r2SCAN+U+rVV10 run on FeIBr in P-1 finished: energy above hull = 76 meV/atom, density = 4.38 g/cm³, formation energy with spin-orbit coupling = -0.549 eV/atom
r2SCAN run on Y4RhSn8 in Pmm2 finished: electrons per atom (filled shells, Sn 5p) = 2.7, band centre from the Fermi level (filled shells, Sn 5p) = -2.71 eV
r2SCAN run on BaYMg2Au4 in R-3m finished: states at the Fermi level per eV per atom of its element (Ba 5d) = 0.74, states at the Fermi level per eV per atom of its element (Y 4d) = 0.88, states at the Fermi level per eV per atom of its element (Au 5d) = 0.046
r2SCAN+rVV10 run on Y2TeS in R-3m finished: volume = 25 Å³ per atom